* NbW2B4 (No. 71): r²SCAN bulk modulus 337 GPa
* (100) CsY3O5 surface (No. 62): r²SCAN+rVV10 surface energy 0.94 J/m²
* (0001) Zr2TaB6 surface (No. 191): r²SCAN surface energy 3.31 J/m²
* (001) Zn2TeSe surface (No. 122): r²SCAN surface energy 0.49 J/m²